Calculated properties

Q: What does GGA-PBE give for rhombohedral ordered Ga0.6Al0.4P (R3m)?
A: The calculated smallest direct gap is 1.762 eV.

Q: What does GGA-PBEsol give for a film, in (10-10) orientation, of ZnTe (about 11 Å thick, with Se for the outermost Te)?
A: The ionization energy is 5.43 eV.

Q: What does MACE-MPA-0 (machine-learned potential) give for a nanosheet of W2MoReSe4S4?
A: The energy of formation is -0.61 eV/atom.

Task: estimate the PBE+D3(BJ) result for a nanosheet of orthorhombic ordered W0.5Mo0.5Te2 (Pmn2_1) (1 layer).
Answer: density of states within about 0.2 eV of the Fermi level 0.199 states/eV per atom

Task: estimate the PET-MAD-S 1.6 (machine-learned potential) result for a neutral niobium-on-aluminum antisite defect in Nb2AlC MAX phase (32-atom cell, from the pure elements).
Answer: defect formation energy 1.06 eV

Q: What does PET-OMat-S (machine-learned potential) give for K2PbP3 (R-3m)?
A: The elastic Debye temperature is 248.0 K.

Task: estimate the PBE0@PBE result for a nanosheet of monoclinic Hf2ZrSe6 (C2/m) (1 layer).
Answer: calculated smallest direct gap 2.134 eV

Task: estimate the GGA-PBE result for the ε-TiO (10-10) surface (11.4 Å film) (remark: doubtful: it includes the strain energy of another functional's geometry).
Answer: surface energy 1.97 J/m2

Task: estimate the GGA-PBE result for the (010) surface of CdHgZnTe3 (Imm2) (4.6 Å film).
Answer: surface energy 0.13 J/m2

Task: estimate the GGA-PBE result for Hf4Zr2C3N3 (Cm).
Answer: lattice constant a 16.97 Å, lattice constant b 3.270 Å, lattice constant c 5.664 Å and β of the conventional cell 109.5 °

Task: estimate the GGA-PBE result for a neutral germanium vacancy in tetragonal MoGeSi (I4mm) (27-atom cell).
Answer: mean outward shift of the defect site's first shell of neighbours -0.017 Å and largest shift of a host atom 0.193 Å

Task: estimate the PBE+D3 result for the monoclinic BiSbSeTe2 (010) surface (Cm) (4.2 Å film).
Answer: calculated smallest direct gap 1.181 eV